Simulation summary

When an O atom (bonded to 1 Ga and 2 Zn at 1.83 to 1.95 Å) in underdense amorphous InGaZnO4 of density 5.24 g/cm³ (quenched, defect-free, sample ID 8) is calculated with r2SCAN (remark: such values missed their lab check; a learned potential made the glass), the nuclear quadrupole coupling constant C_Q of ¹⁷O is 5.72 MHz and the asymmetry η_Q of the quadrupole coupling tensor is 0.60.